When Ti5Si3 (P63/mcm) (Mn5Si3-type structure, in tension along [10-10], other stresses relaxed) is calculated with r2SCAN, the elastic modulus E in the small-strain limit is 251 GPa.
When the dissociation of adsorbed PH into adsorbed H and P on Si-terminated Mo₅Si₃(110) is calculated with harmonic transition-state theory on r2SCAN+rVV10//rev-vdW-DF2 (remark: the same calculation in rev-vdW-DF2 missed its lab check on barriers; the barrier may be too low, as DFT didn't follow the whole path), the log10(kf/s⁻¹) at 200 °C is 11.5, the log10(kf/s⁻¹) at 300 °C is 11.8, the log10(kf/s⁻¹) at 400 °C is 12.0 and the log10 of the backward rate constant in site⁻¹ s⁻¹ at 300 °C and unit coverages is 5.8.
When calcium interstitial at the Lomer edge dislocation in Si (silicon) (Fd-3m) (Burgers vector 1/2⟨110⟩, line along ⟨110⟩, glide plane (001), core structure: 5/7 ring, one defect per 15.4 Å of line) is calculated with r2SCAN (remark: this method missed its lab check; the crystal between the cell's cores is strongly sheared), the binding energy to the dislocation (positive = attractive) at a Fermi level 0.21 eV above the VBM is 2.53 eV and the binding energy to the dislocation (positive = attractive) at a Fermi level 0.54 eV above the VBM is 2.71 eV.
We ran B3LYP-D4/C-PCM on the initial intermediate in aqueous-phase Si–O bond breaking by H₃PO₄ in the Si(OSiH₃)(OH)₂–OSiH₃ cluster model of SiO₂ (4 further explicit waters, etchant at 1 mol/L, associative path; at this point: adduct) and found that its silicon–oxygen separation along the bond to the leaving group is 1.734 angstrom.
When a V_N–H pair near the Al₂O₃/Al₀.₂₅Ga₀.₇₅N(0001) heterointerface (1.5 Å inside Al₀.₂₅Ga₀.₇₅N from interface 1, Al₂O₃/Al₀.₂₅Ga₀.₇₅N on the (0001) Ga face) is calculated with TASK (remark: one site in one model; a metastable level in HSE06; includes a wider rearrangement of the stack; its depth differs with its charge; the same calculation in HSE06 missed its lab check), the energy of the 0/-1 transition level relative to the valence-band edge of Al₀.₂₅Ga₀.₇₅N is 3.51 eV and the energy of the -1/-2 transition level relative to the valence-band edge of Al₀.₂₅Ga₀.₇₅N is 3.29 eV.
We ran LAK on r2SCAN geometries on an O atom (bonded to 3 Ga and 1 Zn; 2.67 Å from the defect) at an O vacancy with one H 3.9 Å away (charge -1; as H on metal; the missing O was bonded to 1 Ga and 3 Zn; the metals nearest to the vacant site are Ga at 1.6 Å, Zn at 1.6 Å, Ga at 2.0 Å, Ga at 3.2 Å and Ga at 3.3 Å) in amorphous In-Ga-Zn oxide (In:Ga:Zn = 1:3:2) (remark: such values missed their lab check; a learned potential made the glass; it may ionize in a larger cell; metals trap two of the electrons, and in HSE06 such forms are almost never as stable as charge +1) and found that its C_Q(¹⁷O) is -2.18 MHz.
We ran HSE06 on an Y dopant on a Hf site paired with antisite Si on the Hf sublattice in zircon-type hafnium silicate (charge -2, spin 1/2, about C1 symmetry, nucleus: O with 1 Si at 1.60 Å and 1 Hf at 2.13 Å, 2.48 Å from the atom with the most spin) and found that its oxygen-17 hyperfine interaction tensor eigenvalue closest to zero is -69.5 MHz, its oxygen-17 hyperfine interaction tensor eigenvalue with the middle absolute value is -69.7 MHz, its largest-magnitude principal value of the ¹⁷O hyperfine tensor is -88.7 MHz and its core spin-polarisation contribution to A_iso(¹⁷O) is 3.92 MHz.
When the reaction SiH2Cl2(g) → SiH2Cl* + Cl* (dissociative adsorption; SiH2Cl goes to the Ge atom and Cl to the B atom) at the two atoms of one dimer (bare Ge and bare B) on H/Ge(001)-(2×1), H-covered everywhere but the reaction site (2.56 nm² surface cell) is calculated with transition-state theory on r2SCAN+rVV10 (remark: this method missed its lab check on barriers), the base-10 logarithm of the per-site rate (s⁻¹, per free site) of barrier crossing from the gas at 1 Torr and 300 °C is 0.0, the base-10 logarithm of the per-site rate (s⁻¹, per free site) of barrier crossing from the gas at 1 Torr and 400 °C is 0.2, the base-10 logarithm of the per-site rate (s⁻¹, per free site) of barrier crossing from the gas at 1 Torr and 500 °C is 0.4, the log10 of the rate constant in s⁻¹ from the adsorbed state at 300 °C is 7.8, the log10 of the rate constant in s⁻¹ from the adsorbed state at 400 °C is 8.4 and the log10 of the rate constant in s⁻¹ from the adsorbed state at 500 °C is 8.8.
We ran RPBE//rev-vdW-DF2 on the reaction SiCl₄* → SiCl₃* + Cl* on Si-terminated TaSi₂(10-12) precovered with 6.5 CH₃ per nm² (surface cell area 1.53 nm²) (remark: the surface itself rearranges; the barrier may be too low, as DFT didn't follow the whole path; the reactant is unbound in this method, so this means little) and found that its forward activation barrier from the adsorbed reactant is 1.29 eV.
We ran rev-vdW-DF2 on an interstitial fluorine impurity just beneath the (100) face of tungsten (F areal density 1.2 nm⁻², energetically preferred site in the top 2.15 Å of the solid) (remark: this method missed its lab check on pure metals) and found that its F absorption energy relative to gas-phase HF − ½ H₂ (negative = exothermic) is 4.60 eV and its energy relative to the adsorbed state F* is 6.36 eV.
When an O atom (bonded to 1 In and 2 Zn at 1.92 to 2.07 Å) in amorphous In-Ga-Zn oxide (In:Ga:Zn = 1:3:6) (defect-free, quenched sample 7) is calculated with r2SCAN with semicore states (remark: such values missed their lab check; a learned potential made the glass), the C_Q(¹⁷O) is 3.87 MHz.
We ran transition-state theory on RPBE with PBEsol's prefactor on a single Rh adatom at a B step (with a triangular microfacet) of Pd(111) (remark: the same calculation in r2SCAN+rVV10 missed its lab check on barriers; the adatom is metastable, as it's lower once it enters or rearranges the surface; the slab's magnetism may be an artefact) and found that its rate constant k(25 °C) per path for terrace hops is 9.3e+10 s⁻¹.
When polar orthorhombic (Pca21) Hf0.5Zr0.5O2 ((101) film at +2% biaxial strain, one quasi-random Hf16Zr16O64 cell, uniform polarization reversal through the tetragonal structure) is calculated with PBEsol (remark: the same calculation in r2SCAN+rVV10 missed its lab check; the tetragonal structure is distorted; real films switch at far lower fields), the forward intrinsic coercive field (maximum-slope estimate from the switching path) is 10.3 MV/cm and the intrinsic coercive field from the maximum slope of the switching path, backward is 9.9 MV/cm.
When an In atom (bonded to 5 O; to 4 O without the defect; 3.52 Å from the defect) at an O vacancy holding one H (charge -1; as H on metal; the missing O was bonded to 3 Ga; nearest metals Ga at 1.7 Å, Ga at 2.0 Å, Ga at 2.2 Å, Ga at 3.0 Å and Zn at 3.3 Å) in amorphous InGaZnO₄ generated with a cooling rate of 3 K/ps is calculated with HSE06 on r2SCAN geometries (remark: such values missed their lab check, which had only other elements; a learned potential made the glass; metals trap two of the electrons, and in HSE06 such forms are almost never as stable as charge +1), the C_Q(¹¹⁵In) is -162 MHz.
We ran PBEsol ΔSCF on r2SCAN+rVV10 geometries on an F atom (bonded to Xe) of intact adsorbed XeF2 on clean monoclinic HfO₂(-111) surface (at a coverage of 0.76/nm²) (remark: its lab check passed, but had no case like this; at best metastable, as a reacted form is lower; less sure, as electrons probably drifted into a level that the hole pulls down) and found that its F 1s BE (vs. E_vac of the adsorbate-free surface, one-point calibration to experiment) is 690.51 eV.
We ran r2SCAN+rVV10 on the etch step *OH + *OH → *O + H2O(g) (H2O forming from OH and a neighbouring OH; once the site has reacted with 2 HCl) on bare (110) facet of RuO₂ (1.18 nm² surface cell) (remark: r2SCAN+rVV10's magnetism here may be an artefact) and found that its Bader charge of the reacting H atom at the transition state is 0.62 e.